## tetragonal molybdenum disilicide (I4/mmm, no. 139), unsupported (001) film with a thickness of 1.17 nm, made, 9 atomic layers, Si termination top and bottom, bulk-truncated d12(Si–Mo) = 1.29 Å, ordered N adatoms (9.7 nm⁻²) on the top face only, 300 K, I ∥ [010]
r2SCAN meta-GGA results
remark: not checked against measurements
width-normalised ballistic conductance for a chemical potential shift of -0.2 eV: 3.48 G₀/nm
width-normalised ballistic conductance for a chemical potential shift of -0.1 eV: 4.08 G₀/nm
width-normalised ballistic conductance for a chemical potential shift of +0.1 eV: 5.88 G₀/nm
width-normalised ballistic conductance for a chemical potential shift of +0.2 eV: 6.62 G₀/nm

## stibnite antimony sulfide (Pnma, no. 62), Si(S) center, 4c Wyckoff site, 3 Sb neighbors, mean distance 2.75 Å
r²SCAN+rVV10 with HSE06 band edges results
zero-phonon line energy E_ZPL for capture of a hole by the defect with charge -2: 0.93 eV
reorganisation energy λ for hole capture by a centre of charge -2: 0.37 eV
mean phonon energy Eph for capture of a hole by the -2 charge state: 18 meV
lower limit of the Huang-Rhys parameter for hole capture at q = -2: 20.2
classical barrier for nonradiative hole capture in charge state -2: 0.22 eV
spectral width of the emission at T = 300 K (h⁺ capture, initial q = -2): 0.33 eV

## α-cristobalite SiO2(101) with 4.9 single silanols per nm², band of the O-H stretch of hydrogen-bonded OH bonded to Si (mixed with the O-H stretch of hydrogen-bonded OH bonded to Ge; the lower in wavenumber of 2 such; one mode per cell) at the reacting site before the step Ge-O-H* + HfCl4 → Ge-O-HfCl3* + HCl (earlier: GeCl4 binds at O-H and loses Cl as HCl, then H2O replaces the grafted group's Cl with OH, releasing HCl (three times)), 1.6 nm² cell
DFT (PBEsol) results
remark: not checked against measurements; rough, from few k-points
absolute IR intensity A per cell (E ∥ surface, both directions summed): 1600 km/mol

## charge-compensated Sr-doped tetragonal Hf0.5Zr0.5O2 (P42/nmc) with Sr on 3.12% of cation sites and vacancies on 1.56% of O sites, -2% biaxial strain relative to the polar phase's (001) plane, lowest-energy orientation for this phase, one Zr16Hf15SrO63 SQS cell
DFT (PBEsol) results
remark: the same calculation in r2SCAN+rVV10 missed its lab check
energy relative to the polar o-phase (Pca2_1) film: 30.9 meV per formula unit

## gaseous In(GeH2CH3)(CH3)2
ωB97X-D3(BJ) results
magnitude of the dipole moment: 0.91 D

## OH-terminated anatase TiO2(001) (4.7 terminal OH nm⁻²), Cl atom (bonded to Si) of intact adsorbed Si(nPr)Cl3, at a coverage of 0.78/nm²
PBEsol ΔSCF on r²SCAN+rVV10 geometries results
remark: not checked against measurements; the real surface's full reconstruction is left out
Cl 2p3/2 core-level binding energy shift relative to Cl bonded to Si in Si(nPr)Cl3 vapor: -1.36 eV

## thermal ALD of NiAl on Al-terminated NiAl(100) from Ni(tmeda)Cl2, then Al(CH3)3, then H2, doses: 10 Pa for 2 s then 100 Pa for 10 s then 100 Pa for 10 s, with 5 s purges, tmeda: tetramethylethylenediamine
a mean-field microkinetic model on r²SCAN+rVV10//rev-vdW-DF2 (worse than guessing on published processes) results
remark: this model missed its lab check; growth from the precursor alone may be false; the precursor already loosens a ligand as it lands; the model has no sink for the precursor's carbon, so any that stays limits growth; the precursor may be bound too weakly, as this method favours another spin; saturation is unsure, as dense layers rebuild the surface; no growth of NiAl, with solid C favoured; that may be false, as this functional puts deposition too far uphill; the co-reactant alone keeps depositing its own metal
net Al loading per cycle at T = 300 °C: 0.64 atoms/nm²
net Ni loading per cycle at T = 300 °C: 0.13 atoms/nm²

## reaction HI* → H* + I* on Mo(110) precovered with 2.3 acac per nm², 1.75 nm² cell, acac: acetylacetonate
optB88-vdW//rev-vdW-DF2 results
remark: the same calculation in rev-vdW-DF2 missed its lab check on clean surfaces' barriers; the layer has a lower arrangement that the search missed; the clean surface was searched harder than the layer; the saddle is mainly another motion than the bond's breaking; the clean surface's cell may differ in width; the clean surface's value is doubtful
ΔEa,app (covered − clean), with gas-phase reference states: 0.94 eV

## GaN(0001) with 75% of a monolayer of F, counted per top Ga atom, recoil ejection of N from the surface, PKA: N with 4 N–Ga bonds to the surface, depth from topmost atom: 2.34 Å, E_PKA = 11.44 eV, direction: outward normal, cell: 1.05 nm², temperature: 0 K, one trajectory
r²SCAN molecular dynamics results
out-of-plane kinetic energy of the nitrogen atom at 4.37 fs: 10.24 eV
out-of-plane kinetic energy of the nitrogen atom at 9.12 fs: 8.11 eV
out-of-plane kinetic energy of the nitrogen atom at 13.68 fs: 5.61 eV
out-of-plane kinetic energy of the nitrogen atom at 20.43 fs: 3.51 eV
out-of-plane kinetic energy of the nitrogen atom at 29.15 fs: 1.77 eV
out-of-plane kinetic energy of the nitrogen atom at 40.68 fs: 0.99 eV

## bare Pt(111) slab, surface Pt atom (bonded to 3 Pt, and to 2 C and Al of the adsorbate; 1.8 Å above the adsorbate-free surface's top heavy atom) beside the adsorbed product of the step AlMe2* → AlMe* + Me* (earlier: AlMe3 monomer dissociates at its bond to Me), at a coverage of 0.94/nm²
RPBE ΔSCF on r²SCAN+rVV10 geometries results
remark: its lab check passed, but had no case like this; one Me had left the Al atom beforehand, which the equation doesn't show; the program warned about the relaxation's electronic state; the product may have lower forms
Pt 4f7/2 binding energy (referenced to the Fermi level, calibrated to one measured line): 71.49 eV
Pt 4f7/2 binding energy shift relative to the substrate peak: 0.43 eV

## W_3 on clean C54 TiSi2(001)
r²SCAN+rVV10 results
remark: the thin slab distorts; the surface is metastable, as it has a lower form; this method missed its lab check; reactions weren't searched for, so a lower one may exist
energy difference E(surface bonds broken) − E(lowest intact form): -3.28 eV

## one V atom on free-standing graphene with a six-atom hole (one ring) whose 6 rim atoms each carry one F
RPBE on r²SCAN+rVV10 geometries results
remark: the same calculation in r2SCAN+rVV10 missed its lab check
energy of the transition state for crossing the sheet, with the free atom as zero: -0.63 eV
saddle-point energy for permeation through the sheet, relative to an adatom on the pristine sheet: 0.03 eV

## the aqueous cleavage of the Ge-H bond of Ge(GeH3)(SiH3)2-H (a cluster model of SiGe) by F⁻, 3 further explicit waters, etchant at 1 mol/L, direct path with no adduct
r²SCAN-D4/SMD//B3LYP-D4 results
remark: this method missed its lab check
free energy of the pre-reaction complex with respect to the isolated reactants at 25 °C: 34.7 kJ mol⁻¹
ΔGTS relative to the free reactants at 25 °C (Ge–F formed, Ge–H broken, H transferred): 170.1 kJ mol⁻¹
ΔG of the product complex vs. separated reactants (25 °C): 54.8 kJ mol⁻¹

## H-H bond scission in adsorbed H2 to give 2 H* on Ir(111) precovered by 7.8 Cl nm⁻², slab cell with a surface area of 1.03 nm²
RPBE//rev-vdW-DF2 results
remark: the search may have missed a lower arrangement of the layer; no saddle was found on the path; it binds differently on the clean surface; the clean surface's value is doubtful
shift in the gas-referenced energy maximum of the proposed path relative to the clean surface: 0.08 eV

## ordered Hf0.5Zr0.5O2 (Pc, no. 7), Ta(Hf)-H(i) complex, total magnetic moment 0 μB for q = 0 and 1 μB for q = -1, metastable configuration at q = -1
r2SCAN meta-GGA results
remark: such energies were too low in their lab check
vertical excitation energy from the defect level to the CBM, initial charge state -1: 1.18 eV

## Re (P63/mmc), F trapped at a vacancy, vacancies in equilibrium, under 1 bar each of HF and H2, if no compound forms
r²SCAN+rVV10 on rescaled r²SCAN geometries results
remark: not checked against measurements
base-10 logarithm of the solid solubility of fluorine at 100 °C in atoms per matrix atom: -62.1
base-10 logarithm of the solid solubility of fluorine at 400 °C in atoms per matrix atom: -36.3
base-10 logarithm of the solid solubility of fluorine at 800 °C in atoms per matrix atom: -24.3

## Ga2O3 with an amorphous structure, Ga atom (bonded to 4 O; 3.41 Å from the defect) at an O vacancy holding one H (charge +1; as H on metal; the missing O was bonded to 3 Ga; nearest metals Ga at 2.0 Å, Ga at 2.0 Å, Ga at 2.2 Å, Ga at 3.1 Å and Ga at 3.3 Å)
r2SCAN meta-GGA results
remark: not checked against measurements; a learned potential made the glass; without the cell's charged background, about 0.2 eV higher per unit of positive charge; with the core hole its sign may differ
Ga 1s binding energy shift without final-state effects, relative to the Ga average in the defect-free film: 0.26 eV
initial-state chemical shift of the Ga 1s XPS binding energy from the same atom's defect-free value: 0.05 eV

## amorphous multicomponent oxide with In, Ga and Zn cations in a mole ratio of 4:1:1, In atom (bonded to 5 O at 2.02 to 2.36 Å), quenched, defect-free, sample ID 6
HSE06 on r²SCAN geometries results
remark: such values missed their lab check, which had only other elements; a learned potential made the glass; the sign means little, as η is near 1
¹¹⁵In NMR quadrupolar coupling parameter C_Q: -263 MHz

## a-In-Ga-O (cation ratio In:Ga = 3:1), O atom (bonded to 3 In and 1 Ga; 2.67 Å from the defect) at an O vacancy holding one H (charge +1; as H on metal; the missing O was bonded to 3 In and 1 Ga; nearest metals In at 2.1 Å, In at 2.1 Å, Ga at 2.4 Å, In at 2.6 Å and In at 3.6 Å)
HSE06 on r²SCAN geometries results
remark: such values missed their lab check; a learned potential made the glass
nuclear quadrupole coupling constant C_Q of ¹⁷O: 4.75 MHz

## a-In-Ga-O (cation ratio In:Ga = 1:5), O atom (bonded to 1 In and 2 Ga; 3.80 Å from the defect) at interstitial H (charge +1; as a hydroxyl; nearest metals Ga at 2.2 Å, Ga at 2.5 Å, In at 2.6 Å, Ga at 2.8 Å and Ga at 3.0 Å)
LAK on r²SCAN geometries results
remark: such values missed their lab check; a learned potential made the glass
nuclear quadrupole coupling constant C_Q of ¹⁷O: 6.54 MHz

## F-terminated monoclinic HfO2(001) (7.6 bridging F/nm²), surface Hf atom (bonded to 4 O, 2 F and H; 1.1 Å below the adsorbate-free surface's top heavy atom) beside intact adsorbed GeH4, at a coverage of 0.95/nm²
PBEsol ΔSCF on r²SCAN+rVV10 geometries results
remark: its lab check passed, but had no case like this; one of several forms of this termination; the surface is metastable, as it has a lower form; less sure for a transition metal in a compound
Hf 4f7/2 binding energy shift relative to the substrate peak: 0.12 eV

## Si0.5Ge0.5(100)-(2×1) slab whose dimer atoms each carry one H, reaction Si-H* + Si2Cl6 → Si-Si(SiCl3)Cl2* + HCl (ligand exchange on a hydrogen-ended surface; SiCl3 = trichlorosilyl), in-plane supercell area 1.22 nm²
transition-state theory on r²SCAN+rVV10 results
remark: not checked against measurements; one random arrangement of the alloy
log10 of the rate in s⁻¹ per unoccupied site for gas-phase reactant at 1 Torr crossing the barrier at 100 °C: -17.8
log10 of the rate in s⁻¹ per unoccupied site for gas-phase reactant at 1 Torr crossing the barrier at 200 °C: -13.9
log10 of the rate in s⁻¹ per unoccupied site for gas-phase reactant at 1 Torr crossing the barrier at 300 °C: -11.3
log10 of the rate in s⁻¹ per unoccupied site for gas-phase reactant at 1 Torr crossing the barrier at 400 °C: -9.4
log10(k/s⁻¹) from the adsorbed state at 100 °C: -11.0
log10(k/s⁻¹) from the adsorbed state at 200 °C: -5.9

## Si-O bond breaking by H2O in the water-solvated SiF3-OSi(OH)3 cluster model of SiO2, no added explicit water, 1 mol L⁻¹ etchant, associative reaction path
LC-ωPBE-D3(BJ)/SMD//B3LYP-D4 results
remark: this method missed its lab check
ΔG of the product complex vs. separated reactants (25 °C): 23.6 kJ mol⁻¹

## amorphous-phase WO3, reaction W-O + NH3 → W-NH2 + H-O of one molecule with one W-O bond, once reacted, at one 1.83-Å bond, selected as giving a low product energy, whose attacked W carries 6 O and whose leaving O carries 2 W set at 112° to the bond
r²SCAN+rVV10 results
remark: a learned potential made the glass; other bonds change too; its cells are open ones, with large voids; the attacked bond doesn't fully break
distance of the departing oxygen atom from the attacked tungsten atom: 2.02 Å
W–N distance (attacked atom to the molecule's N): 1.92 Å
internuclear distance r from the transferred H to the N of the attacking molecule: 2.50 Å
r(leaving O···transferred H): 0.98 Å

## a-InGaZnO4 terminated by OH at an areal density of 6.9 nm⁻², band of the O-H stretch of weakly hydrogen-bonded OH bonded to Ga (one mode per cell) at the reacting site before the step O-H* + O-ZnEt* → (O)2Zn* + C2H6 (earlier: ZnEt2 binds at O-H and loses Et as C2H6), 1.2 nm² per periodic cell
r²SCAN+rVV10 results
remark: such values missed their lab check in r2SCAN+rVV10; one small patch, and a learned potential made the glass
harmonic normal-mode frequency: 3691 1/cm
harmonic freq. (deuterated, H → D): 2687 1/cm

## ZnTe (F-43m), vacancy of Zn, in its lowest form at each charge
HSE06 hybrid DFT results
remark: the spin is unsure; not checked against measurements
thermodynamic transition level ε(0/-1) relative to the valence band maximum at a hydrostatic volumetric strain of -1.5%: 0.301 eV
thermodynamic transition level ε(0/-1) relative to the valence band maximum at a hydrostatic volumetric strain of +1.5%: 0.453 eV
ε(0/-1) − E_VBM at -2% (001) biaxial strain, lowest-energy orientation: 0.301 eV
CTL (0/-1) from the valence band edge at -1% strain, [110] uniaxial loading, most favourable orientation: 0.335 eV
CTL (0/-1) from the valence band edge at +1% strain, [110] uniaxial loading, most favourable orientation: 0.378 eV

## Nb on Mo's site in amorphous Mo2C, mean over sites
RPBE on r²SCAN geometries results
remark: not checked against measurements; a learned potential made the glass; sites were chosen for an easy hop of the host's atom
solute–vacancy binding energy for an adjacent Mo vacancy (positive = attraction): 0.10 eV
Em into a neighbouring V_Mo: 0.74 eV
vacancy-mechanism activation energy referenced to Mo self-diffusion, ΔEm − Eb with Eb positive for attraction: -0.34 eV

## monoclinic zirconium dioxide, C(O)-Si(Zr) complex, most stable configuration of each charge state
DD-r²SCAN results
remark: not checked against measurements
relaxation volume at charge +3, Fermi level at the top of the valence band: -1.0 Å^3
relaxation volume for q = +3, EF at the CBM: -0.1 Å^3

## a bilayer of ZrSSe (Se-Zr-S from the bottom) on ZrSe2 midway between AbC AbC and AbC BcA stacking, sites lettered from the bottom, anions in capitals, strained to a common lattice
rev-vdW-DF2 results
remark: not checked against measurements
ΔV (top vacuum − bottom vacuum): 55.0 mV

## bare MgO(100), Si atom (bonded to 3 H and N, and to O of the surface) of intact adsorbed SiH3(NMe2), coverage 0.71 per nm²
r²SCAN+rVV10 results
minimum Si–H bond length: 1.53 Å
Si-H bond length (max): 1.57 Å
bond length d(Si-N): 1.79 Å
Si–O bond length to the surface: 1.72 Å
perpendicular height above the outermost heavy atom of the adsorbate-free substrate: 1.8 Å

## a-In-Zn-O (cation ratio In:Zn = 2:1), In atom (bonded to 5 O and 1 H; to 6 O without the defect; 2.16 Å from the defect) at an O vacancy holding two H (charge 0; as two H on metals; the missing O was bonded to 4 In; nearest metals In at 2.1 Å, In at 2.3 Å, In at 2.4 Å, In at 2.8 Å and Zn at 3.7 Å)
r2SCAN meta-GGA results
remark: such values missed their lab check, which had only other elements; a learned potential made the glass; the sign means little, as η is near 1
¹¹⁵In NMR quadrupolar coupling parameter C_Q: -272 MHz
asymmetry parameter of the nuclear quadrupole interaction: 0.95

## amorphous multicomponent oxide with In, Ga and Zn cations in a mole ratio of 2:1:3, In atom (bonded to 6 O at 2.12 to 2.59 Å), quenched, defect-free, sample ID 5
r2SCAN meta-GGA results
remark: such values missed their lab check, which had only other elements; a learned potential made the glass; the sign means little, as η is near 1
¹¹⁵In NMR quadrupolar coupling parameter C_Q: -183 MHz
asymmetry parameter of the nuclear quadrupole interaction: 0.92